DFT results

r2SCAN meta-GGA predicts that CoZnSe2 (P-4m2, No. 115) has a shear modulus of 29 GPa and a Young's modulus of 75 GPa.

r2SCAN+rVV10 gives SbAsSe3 (R3m) a shear modulus of 21 GPa and a Young's modulus of 52 GPa.

r2SCAN+rVV10 predicts that IrTaSi (F-43m, No. 216) has a shear modulus of 95 GPa and a Young's modulus of 252 GPa.

r2SCAN meta-GGA gives hexagonal perovskite Nb4Ba5O15 a shear modulus of 63 GPa and a Young's modulus of 161 GPa.

r2SCAN+U gives CuBa2TeO6 (Cmc21, No. 36) a shear modulus of 51.8 GPa and a Young's modulus of 131 GPa.

r2SCAN meta-GGA gives SnMgAsP (R3m, No. 160) a shear modulus of 40 GPa and a Young's modulus of 101 GPa.

r2SCAN meta-GGA gives BaSb2O6 (P-31m, No. 162) a shear modulus of 44 GPa and a Young's modulus of 114 GPa.

r2SCAN meta-GGA gives TiHfSi (P-62m, No. 189) a shear modulus of 97 GPa and a Young's modulus of 240 GPa.

r2SCAN meta-GGA gives ReW2B6 (Cmcm, No. 63) a shear modulus of 275 GPa and a Young's modulus of 646 GPa.

r2SCAN+U predicts that CuTbO3 (Pnma, No. 62) has a shear modulus of 85 GPa and a Young's modulus of 221 GPa.

r2SCAN meta-GGA gives RhZrAs (F-43m, No. 216) a shear modulus of 64 GPa and a Young's modulus of 169 GPa.

r2SCAN meta-GGA predicts that Zr3NiO (Cmcm) has a shear modulus of 76 GPa and a Young's modulus of 196 GPa.

r2SCAN meta-GGA gives BeP2 (P21/c, No. 14) a shear modulus of 68 GPa and a Young's modulus of 162 GPa.

r2SCAN meta-GGA predicts that Ca3N (R-3c, No. 167) has a shear modulus of 13 GPa and a Young's modulus of 33 GPa.

r2SCAN meta-GGA gives Sc4Nd3CaTe8 (P63mc, No. 186) a shear modulus of 34 GPa and a Young's modulus of 85 GPa.

r2SCAN+rVV10 gives GaGe2Bi (I-42d, No. 122) a shear modulus of 31 GPa and a Young's modulus of 79 GPa.

r2SCAN+U gives Na3Cu2AuO6 (C2/m) a shear modulus of 33 GPa and a Young's modulus of 87 GPa.

r2SCAN+rVV10 predicts that MgGe2Te2 (P-3m1) has a shear modulus of 21 GPa and a Young's modulus of 55 GPa.

r2SCAN+rVV10 predicts that CdPo (F-43m, No. 216) has a shear modulus of 11 GPa and a Young's modulus of 30 GPa.

r2SCAN meta-GGA gives CsTi6Ge6Te6 (Fmmm) a shear modulus of 21 GPa and a Young's modulus of 52 GPa.

r2SCAN meta-GGA gives Hf2Ca2ON3 (R-3m, No. 166) a shear modulus of 139 GPa and a Young's modulus of 332 GPa.

r2SCAN meta-GGA gives CoFeLi2As2 (P-4m2, No. 115) a shear modulus of 37 GPa and a Young's modulus of 91 GPa.

GGA-PBEsol predicts that Al3Cu2Pr (P6/mmm, No. 191) has a shear modulus of 66 GPa and a Young's modulus of 164 GPa.

r2SCAN meta-GGA gives Ba3Si4P6 (P21/m, No. 11) a shear modulus of 34 GPa and a Young's modulus of 86 GPa.

r2SCAN meta-GGA predicts that Ca6La6ScGa6Al6Hf6SbO48 (P1) has a shear modulus of 70 GPa and a Young's modulus of 180 GPa.

r2SCAN+rVV10 gives Cd2MgRbCsTe4 (Pbam, No. 55) a shear modulus of 9 GPa and a Young's modulus of 25 GPa.

r2SCAN+rVV10 gives Ge3SiH4 (P3m1) a shear modulus of 20 GPa and a Young's modulus of 46 GPa.

r2SCAN meta-GGA predicts that MgCa4Sr5Te10 (P-1, No. 2) has a shear modulus of 24 GPa and a Young's modulus of 59 GPa.

r2SCAN meta-GGA gives GaBa2LiP2H2 (P-4m2, No. 115) a shear modulus of 32 GPa and a Young's modulus of 79 GPa.

r2SCAN meta-GGA predicts that CrAlP2O2N4 (P21/m, No. 11) has a shear modulus of 168 GPa and a Young's modulus of 410 GPa.

r2SCAN meta-GGA gives Pd4Au3In (I4/mmm) a shear modulus of 45 GPa and a Young's modulus of 124 GPa.

r2SCAN meta-GGA predicts that Ag9Ba (P-31m, No. 162) has a shear modulus of 10 GPa and a Young's modulus of 29 GPa.